Calculated properties

With r2SCAN meta-GGA, we obtain for Mn3NbP6O24 (R3, No. 146) a ρ of 3.26 g/cc, an energy above the lowest-energy combination of other phases of 43 meV per atom, an atomization energy per atom of 5.31 eV/atom and an electronic DOS g(EF) of 0.39 per eV per atom.
Calculations on WZn3N4 (Pmn21, No. 31) (no spin) with r2SCAN meta-GGA yield a ρ of 7.43 g/cc and an atomization energy per atom of 4.36 eV/atom.
Calculations on Ga11O15N (P1, No. 1) with r2SCAN meta-GGA yield a ρ of 6.07 g/cc, an energy above the lowest-energy combination of other phases of 43 meV per atom and an atomization energy per atom of 4.85 eV/atom.
Calculations on SnBaO2 (Pmmn, No. 59) with r2SCAN+rVV10 yield a ρ of 5.04 g/cc, an energy above the lowest-energy combination of other phases of 226 meV per atom and an atomization energy per atom of 4.98 eV/atom.
Calculations on Fe5Al (C2/m) with r2SCAN meta-GGA yield a ρ of 7.05 g/cc, an energy above the lowest-energy combination of other phases of 38 meV per atom, an atomization energy per atom of 4.59 eV/atom and an electronic DOS g(EF) of 0.65 per eV per atom.
Calculations on double perovskite TaLa2LiO6 with r2SCAN meta-GGA yield a ρ of 7.21 g/cc, an energy above the lowest-energy combination of other phases of 3 meV per atom and an atomization energy per atom of 6.84 eV/atom.
Calculations on ordered HgTe0.25Se0.75 (Pmn21, No. 31) with r2SCAN meta-GGA yield a ρ of 7.81 g/cc, an energy above the lowest-energy combination of other phases of 13 meV per atom, an atomization energy per atom of 1.70 eV/atom and an electronic DOS g(EF) of 0.01 per eV per atom.
Calculations on Zr2TiN3 (Immm) with r2SCAN meta-GGA yield a ρ of 6.68 g/cc, an energy above the lowest-energy combination of other phases of 63 meV per atom, an atomization energy per atom of 6.96 eV/atom and an electronic DOS g(EF) of 0.38 per eV per atom.
With r2SCAN meta-GGA, we obtain for RuMnSr3O7 (Cmcm, No. 63) a ρ of 5.72 g/cc, an energy above the lowest-energy combination of other phases of 13 meV per atom, an atomization energy per atom of 5.36 eV/atom and an electronic DOS g(EF) of 0.12 per eV per atom.
With GGA-PBEsol, we obtain for AuScGe (P63mc, No. 186) a ρ of 9.57 g/cc, an energy above the lowest-energy combination of other phases of -41 meV per atom and an electronic DOS g(EF) of 0.21 per eV per atom.
Calculations on tetragonal BaO2 with r2SCAN meta-GGA yield a ρ of 5.65 g/cc, an energy above the lowest-energy combination of other phases of -208 meV per atom and an atomization energy per atom of 4.66 eV/atom. In the lab, it shows a density of 5.43 g/cm³ (tetragonal).
With r2SCAN+U, we obtain for perovskite-type VCdO3 a ρ of 6.58 g/cc and an energy above the lowest-energy combination of other phases of 45 meV per atom.
With r2SCAN meta-GGA, we obtain for ZrSc2N2 (Immm, No. 71) a ρ of 4.90 g/cc, an energy above the lowest-energy combination of other phases of 68 meV per atom, an atomization energy per atom of 6.35 eV/atom and an electronic DOS g(EF) of 0.51 per eV per atom.
Calculations on K2HoMoO8P (Ibca, No. 73) with r2SCAN meta-GGA yield a ρ of 4.06 g/cc and an energy above the lowest-energy combination of other phases of -15 meV per atom.
With r2SCAN+rVV10, we obtain for cubic Y2O3 (Ia-3, No. 206) a ρ of 5.06 g/cc and an atomization energy per atom of 7.37 eV/atom. In experiments on Y2O3 (Ia-3), the density is 5.03 g/cm³ (cubic, theoretical density) and the cohesive energy is 7.2726 eV per atom (cubic, 0 K).
With r2SCAN meta-GGA, we obtain for AlGa2AsSe3 (P1, No. 1) a ρ of 4.69 g/cc, an energy above the lowest-energy combination of other phases of 50 meV per atom and an atomization energy per atom of 3.51 eV/atom.
Calculations on GaMn2B2 (Cmmm, No. 65) with r2SCAN meta-GGA yield a ρ of 6.72 g/cc, an energy above the lowest-energy combination of other phases of 89 meV per atom, an atomization energy per atom of 4.62 eV/atom and an electronic DOS g(EF) of 0.29 per eV per atom.
Calculations on MgIn2S4 (R-3m) with rev-vdW-DF2 yield a ρ of 3.78 g/cc and an energy above the lowest-energy combination of other phases of 21 meV per atom. Experimentally, MgIn2S4 (spinel, Fd-3m) has a density of 4.132 g/cm³ (X-ray density).
With r2SCAN meta-GGA, we obtain for Nb5Sr2O9 (P4/mmm, No. 123) a ρ of 6.28 g/cc, an energy above the lowest-energy combination of other phases of 17 meV per atom, an atomization energy per atom of 6.62 eV/atom and an electronic DOS g(EF) of 0.15 per eV per atom.
With r2SCAN meta-GGA, we obtain for Y3MgO (Pm-3m) a ρ of 4.51 g/cc, an energy above the lowest-energy combination of other phases of 28 meV per atom, an atomization energy per atom of 4.69 eV/atom and an electronic DOS g(EF) of 0.45 per eV per atom.
With r2SCAN meta-GGA, we obtain for Ga2Y4O (P21/m, No. 11) a ρ of 4.97 g/cc, an energy above the lowest-energy combination of other phases of 60 meV per atom, an atomization energy per atom of 4.90 eV/atom and an electronic DOS g(EF) of 0.33 per eV per atom.
With r2SCAN meta-GGA, we obtain for InRh3Mg2 (P-3m1, No. 164) a ρ of 8.53 g/cc, an energy above the lowest-energy combination of other phases of -4 meV per atom, an atomization energy per atom of 4.25 eV/atom and an electronic DOS g(EF) of 0.38 per eV per atom.
With r2SCAN meta-GGA, we obtain for MnSi35C36 (P3m1) a ρ of 3.27 g/cc, an energy above the lowest-energy combination of other phases of 40 meV per atom, an atomization energy per atom of 6.38 eV/atom and an electronic DOS g(EF) of 0.04 per eV per atom.
Calculations on DyPtGa2 (Cmcm) with r2SCAN meta-GGA yield a ρ of 11.34 g/cc, an energy above the lowest-energy combination of other phases of -38 meV per atom and an electronic DOS g(EF) of 0.35 per eV per atom.
With r2SCAN meta-GGA, we obtain for enargite-type Cu3PS4 a ρ of 4.24 g/cc, an energy above the lowest-energy combination of other phases of -64 meV per atom and an atomization energy per atom of 3.73 eV/atom.
Calculations on InCu2La2 (P4/mbm, No. 127) with GGA-PBEsol yield a ρ of 7.43 g/cc, an energy above the lowest-energy combination of other phases of -4 meV per atom and an electronic DOS g(EF) of 0.74 per eV per atom.
Calculations on AlV2O4 (Fd-3m) with r2SCAN meta-GGA yield a ρ of 4.57 g/cc, an energy above the lowest-energy combination of other phases of -43 meV per atom, an atomization energy per atom of 6.30 eV/atom and an electronic DOS g(EF) of 0.16 per eV per atom.
With r2SCAN meta-GGA, we obtain for Sr5Bi3 (P63/mcm) a ρ of 5.72 g/cc, an energy above the lowest-energy combination of other phases of -35 meV per atom, an atomization energy per atom of 3.06 eV/atom and an electronic DOS g(EF) of 0.06 per eV per atom. In experiments on it, the density is 5.77 g/cm³ (Mn5Si3 type, X-ray diffraction).
Calculations on hexagonal ZnTe (P63mc, No. 186) with r2SCAN+rVV10 yield a ρ of 5.70 g/cc, an energy above the lowest-energy combination of other phases of 6 meV per atom and an atomization energy per atom of 2.62 eV/atom. Experimentally, ZnTe (F-43m) has a cohesive energy of 2.28 eV per atom (printed per chemical bond, four bonds per atom pair). Experimentally, ZnTe (sphalerite, F-43m) has a density of 5645 kg/m³.
With r2SCAN+rVV10, we obtain for AlLiGeS4 (I-4, No. 82) a ρ of 2.65 g/cc, an energy above the lowest-energy combination of other phases of 12 meV per atom and an atomization energy per atom of 4.10 eV/atom.
With r2SCAN+rVV10, we obtain for In2TeSe2 (I41md) a ρ of 5.05 g/cc, an energy above the lowest-energy combination of other phases of 9 meV per atom and an atomization energy per atom of 3.22 eV/atom.
Calculations on ZrTl2O3 (P21/m, No. 11) with vdW-DF-cx yield a ρ of 8.55 g/cc and an energy above the lowest-energy combination of other phases of 54 meV per atom.